First-principles data

PET-OMAD-S (machine-learned potential) predicts that Li4SnPbS4Se2 [Cm, No. 8] has a volume of 23.3 Å³/atom.
PET-OMat-S (machine-learned potential) predicts that a magnesium substitutional on silver (MgAg) in Pd4AgZn5 [P4/mmm, No. 123] (on 1 of 4 sublattice sites) has a substitution energy of -0.09 eV.
r²SCAN predicts that ordered Hf2NiAs0.5P0.5 [P-1, No. 2] has a volume of 16.6 Å³/atom.
HSE gives the (100) facet of Nb3AsP2 [Fdd2, No. 43] (film thickness 7.1 Å) (remark: doubtful) an electron affinity of 3.77 eV.
HSE predicts that a germanium substitutional on phosphorus (GeP) (site 3 of 4) in ordered InP0.5As0.25Sb0.25 [Cm, No. 8] (on 1 of 8 sublattice sites) has a substitution energy of 1.49 eV.
GGA-PBEsol gives Ba2AuO2F [R-3m, No. 166] an elastic constant C44 of 11.14 GPa, a Poisson's ratio (Hill average) of 0.392, a longitudinal speed of sound in a polycrystal of 3.063 km/s, a transverse speed of sound in a polycrystal of 1.290 km/s and an elastic Debye temperature of 155.3 K.
r²SCAN predicts that the (001) surface of Ni3In4 [C2/m] (4.9 Å film) has a work function of 4.24 eV.
PBEsol+DMFT predicts that Hf2ZrTi5N8 [R3m] has a largest lasting moment of a d shell in the paramagnet of 0.098 μB and a largest instantaneous moment of a d shell of 1.431 μB.